First-principles data

gas-phase proton-transfer reaction Pt(OH)F$_5$ + H$_2$O → Pt(OH)$_2$F$_4$ + HF by PW6B95-D3(BJ)//ωB97X-D3(BJ) (remark: the same calculation in ωB97M-V missed its lab check on activation energies; strong spin-orbit coupling is left out) => transition-state enthalpy at 298 K (relative to the separated reactants, triplet path, step 1 of 2) 33.6 kJ/mol
gas-phase ligand transfer Ta(N(CH$_3$)$_2$)5 + BH$_3$ -> TaH(N(CH$_3$)$_2$)4 + BH$_2$N(CH$_3$)$_2$ by r2SCAN-D4//ωB97X-D3(BJ) (remark: not checked against measurements) => transition-state enthalpy at 298 K (relative to the separated reactants, singlet path, step 2 of 2) -109.8 kJ/mol
gas-phase oxidative addition of N2H4 to IrCl3 to form Ir(NH2)2Cl3 by PW6B95-D3(BJ)//ωB97X-D3(BJ) (remark: the same calculation in ωB97M-V missed its lab check on activation energies; DFT didn't confirm the whole path; part of the path wasn't followed, so the barrier may be higher; strong spin-orbit coupling is left out) => transition-state enthalpy at 298 K (relative to the separated reactants, singlet path, step 2 of 2) -135.1 kJ/mol
gas-phase proton-transfer reaction RhF$_6$ + HCl → RhClF$_5$ + HF by PW6B95-D3(BJ)//ωB97X-D3(BJ) (remark: the same calculation in ωB97M-V missed its lab check on activation energies; DFT didn't confirm the whole path) => transition-state enthalpy at 298 K (relative to the separated reactants, quartet path, step 2 of 2) -20.4 kJ/mol
gas-phase ligand exchange MoO2(acac)2 + SiH3N(CH3)2 → MoO2(N(CH3)2)(acac) + SiH3OC(CH3)(CHC(CH3)(O)), acac: acetylacetonate by PW6B95-D3(BJ)//ωB97X-D3(BJ) (remark: not checked against measurements) => transition-state enthalpy at 298 K (relative to the separated reactants, singlet path, step 1 of 2) 67.8 kJ/mol
gas-phase reaction Nb((CH$_3$)$_3$CN)(N(CH$_3$)$_2$)3 + BCl$_3$ ⟶ Nb(BCl$_2$NC(CH$_3$)$_3$)(N(CH$_3$)$_2$)3Cl, an addition by PBE0-D3(BJ)//ωB97X-D3(BJ) (remark: not checked against measurements) => transition-state enthalpy at 298 K (relative to the separated reactants, singlet path, step 2 of 2) -97.4 kJ/mol
gas-phase reaction CoCp(CO)2 + Si(OCH3)(OSiH3)3 → Co(CH3O)(CO)2 + Si(OSiH3)3(cyclo[CHCHCHCHCH]), second reactant: a molecular model of a methoxy group; surface modeled: silica by PBE0-D3(BJ)//ωB97X-D3(BJ) (remark: not checked against measurements; a lower saddle may exist) => transition-state enthalpy at 298 K (relative to the separated reactants, triplet path, step 1 of 2) 144.6 kJ/mol
gas-phase ligand transfer Ta(N(CH$_3$)$_2$)5 + SiH$_2$Cl$_2$ -> TaH(N(CH$_3$)$_2$)4 + SiHCl$_2$N(CH$_3$)$_2$ by ωB97M-V//ωB97X-D3(BJ) (remark: not checked against measurements) => transition-state enthalpy at 298 K (relative to the separated reactants, singlet path, step 1 of 2) 4.9 kJ/mol
gas-phase oxidative addition TaHCp2 + N2H4 → TaH(NH2)2Cp2 by PW6B95-D3(BJ)//ωB97X-D3(BJ) (remark: the same calculation in ωB97M-V missed its lab check on activation energies; strong spin-orbit coupling is left out) => transition-state enthalpy at 298 K (relative to the separated reactants, triplet path, step 1 of 2) 91.0 kJ/mol
oxygen-transfer redox reaction IrH(PF$_3$)$_3$(g) + N$_2$O(g) → IrH(O)(PF$_3$)$_3$(g) + N$_2$(g) by ωB97M-V//ωB97X-D3(BJ) (remark: this method missed its lab check on activation energies; strong spin-orbit coupling is left out; a far lower saddle may exist) => transition-state enthalpy at 298 K (relative to the separated reactants, triplet path, step 1 of 2) 228.6 kJ/mol
insertion reaction CuI + SiCl$_2$ → Cu(SiCl$_2$I) in the gas phase by PBE0-D3(BJ)//ωB97X-D3(BJ) (remark: the same calculation in ωB97M-V missed its lab check on activation energies) => transition-state enthalpy at 298 K (relative to the separated reactants, singlet path, step 2 of 2) -116.9 kJ/mol
gas-phase proton-transfer reaction Pt(CH$_2$CHCH$_2$)$_2$ + HI → Pt(CH$_2$CHCH$_2$)I + CH$_3$CHCH$_2$ by r2SCAN-D4//ωB97X-D3(BJ) (remark: the same calculation in ωB97M-V missed its lab check on activation energies) => transition-state enthalpy at 298 K (relative to the separated reactants, singlet path, step 1 of 2) 11.3 kJ/mol